r²SCAN gives RhVO4 (Pmmn) a theoretical density of 5.91 g/cm³, an energy relative to competing phases of 24 meV atom⁻¹ and an energy of cohesion of 5.41 eV/atom. r²SCAN gives ScMnZn (P4122) a theoretical density of 5.41 g/cm³, an energy relative to competing phases of -14 meV atom⁻¹, an energy of cohesion of 3.20 eV/atom and a N(EF) of 0.73 per eV per atom. r2SCAN+rVV10 predicts that Ba₅Po₃F₄ (P4/mmm, tetragonal) has a theoretical density of 6.53 g/cm³, an energy relative to competing phases of 23 meV atom⁻¹ and an energy of cohesion of 4.88 eV/atom. r2SCAN+U predicts that Sr2Co2O5 (Pmmm) has a theoretical density of 5.41 g/cm³ and an energy relative to competing phases of 57 meV atom⁻¹. r2SCAN+U predicts that La₂FeO₅ (Cmc2₁, orthorhombic) has a theoretical density of 6.78 g/cm³, an energy relative to competing phases of 84 meV atom⁻¹ and a N(EF) of 0.14 per eV per atom. r²SCAN gives ZrMnP (Pnma) a theoretical density of 6.62 g/cm³, an energy relative to competing phases of -58 meV atom⁻¹, an energy of cohesion of 5.20 eV/atom and a N(EF) of 0.27 per eV per atom. GGA-PBE predicts that half-Heusler ZrCoAs has a theoretical density of 7.51 g/cm³, an energy relative to competing phases of 11 meV atom⁻¹ and an energy of cohesion of 5.60 eV/atom. GGA-PBE gives VS₂Cl₂ (C2/m, monoclinic) a theoretical density of 2.47 g/cm³, an energy relative to competing phases of 33 meV atom⁻¹ and an energy of cohesion of 3.73 eV/atom. Measurements on P3N5 (Imm2) find a density of 3.65 g/cm³ (γ). GGA-PBE predicts that gamma-P₃N₅ has a theoretical density of 3.49 g/cm³, an energy relative to competing phases of 93 meV atom⁻¹ and an energy of cohesion of 4.77 eV/atom. r²SCAN predicts that RbAl(SeO4)2 (P-1) has a theoretical density of 3.51 g/cm³, an energy relative to competing phases of 82 meV atom⁻¹ and an energy of cohesion of 4.10 eV/atom. r²SCAN gives LiFeP (P4/nmm, tetragonal) a theoretical density of 3.71 g/cm³, an energy relative to competing phases of -35 meV atom⁻¹, an energy of cohesion of 3.81 eV/atom and a N(EF) of 0.11 per eV per atom. r2SCAN+rVV10 gives Ba2PbCl6 (P31c) a theoretical density of 4.53 g/cm³, an energy relative to competing phases of 5 meV atom⁻¹ and an energy of cohesion of 4.22 eV/atom. r2SCAN+U predicts that RbFeOF₂ (Cm, monoclinic) has a theoretical density of 4.76 g/cm³ and an energy relative to competing phases of 86 meV atom⁻¹. r²SCAN predicts that La5CuGe3 (P63/mcm) has a theoretical density of 6.44 g/cm³, an energy relative to competing phases of 109 meV atom⁻¹, an energy of cohesion of 4.59 eV/atom and a N(EF) of 0.66 per eV per atom. r²SCAN predicts that YNiSi2 (Cmcm) has a theoretical density of 5.24 g/cm³, an energy relative to competing phases of -30 meV atom⁻¹, an energy of cohesion of 5.40 eV/atom and a N(EF) of 0.34 per eV per atom. Experiment gives CaSiF6 (tetragonal) a density of 2.662 g/cm³. GGA-PBE predicts that CaSiF6 (R-3) has a theoretical density of 2.45 g/cm³, an energy relative to competing phases of -47 meV atom⁻¹ and an energy of cohesion of 5.16 eV/atom. r²SCAN predicts that HfCu₂P₂ (P-3m1, trigonal) has a theoretical density of 8.03 g/cm³, an energy of cohesion of 4.90 eV/atom and a N(EF) of 0.10 per eV per atom. In the lab, VO2 (C2/m) shows a density of 4.05 g/cm³ (VO2(B)). In the lab, VO2 (P21/c) shows a cohesive energy of 5.96 eV per atom (heats of formation). r²SCAN gives VO₂(B) (C2/m, monoclinic) a theoretical density of 4.07 g/cm³, an energy relative to competing phases of -12 meV atom⁻¹, an energy of cohesion of 6.09 eV/atom and a N(EF) of 0.29 per eV per atom. r2SCAN+U gives K₂NiMnF₆ (I4/mmm, tetragonal) a theoretical density of 3.70 g/cm³ and an energy relative to competing phases of -3 meV atom⁻¹. r²SCAN predicts that V₃AuC (Cmcm, orthorhombic) has a theoretical density of 9.44 g/cm³, an energy of cohesion of 5.32 eV/atom and a N(EF) of 0.78 per eV per atom. r²SCAN predicts that ordered Rb₀.₅K₀.₅Sn (C2/c, monoclinic) has a theoretical density of 3.56 g/cm³, an energy relative to competing phases of 10 meV atom⁻¹ and an energy of cohesion of 2.39 eV/atom. r2SCAN+rVV10 gives H30Si14C6O25 (R-3) a theoretical density of 1.32 g/cm³ and an energy of cohesion of 5.00 eV/atom. r²SCAN gives CsCd₄Bi₃ (P4/mmm, tetragonal) (NM calculation) a theoretical density of 7.31 g/cm³, an energy of cohesion of 1.67 eV/atom and a N(EF) of 0.101 per eV per atom. r²SCAN predicts that NaPd₂Tl (P6₃/mmc, hexagonal) has a theoretical density of 9.22 g/cm³, an energy relative to competing phases of 28 meV atom⁻¹ and a N(EF) of 0.31 per eV per atom.